DFT results

When Ni3Pa2O8 [C2/m] is calculated with r2SCAN+U, the incompressibility is 153 GPa.
When CoNiGaAs [Pmn2_1] (ISPIN = 1) is calculated with r2SCAN, the incompressibility is 152 GPa.
We ran r2SCAN on silver thiogallate [P3m1] and found that its incompressibility is 81 GPa. Measurements on AgGaS2 (I-42d) find a bulk modulus of 66.8 GPa.
When Zn2PN3 [Imm2] is calculated with r2SCAN, the incompressibility is 192 GPa.
When LiAuSe2 [C2/m] is calculated with r2SCAN+rVV10, the incompressibility is 42 GPa.
We ran PBEsol on V8ReGe [P2/m] and found that its incompressibility is 214 GPa.
We ran r2SCAN on ThScAu2InSn [I-4] and found that its incompressibility is 95 GPa.
We ran r2SCAN on Nb4VN6 [P-6c2] and found that its incompressibility is 266 GPa.
We ran r2SCAN+rVV10 on Al2(CN2)3 [R-3c] and found that its incompressibility is 115 GPa.
When MgV2S3 [R-3c] is calculated with PBEsol, the incompressibility is 97 GPa.
We ran r2SCAN on Sc6Mn3Ni6RuGa2 [C2/m] and found that its incompressibility is 122 GPa.
We ran r2SCAN on Fe6NiRh4Ga [I-4m2] and found that its incompressibility is 203 GPa.
We ran r2SCAN on ScFe4Ga8 [I4/mmm] and found that its incompressibility is 106 GPa.
We ran r2SCAN+U+rVV10 on Fe(AsF6)2F [Pnma] and found that its incompressibility is 19 GPa.
When Hf2Nb2Mn6GaAl [R3m] is calculated with r2SCAN, the incompressibility is 104 GPa.
We ran r2SCAN on Nb2Tc [I4/mmm] and found that its incompressibility is 225 GPa.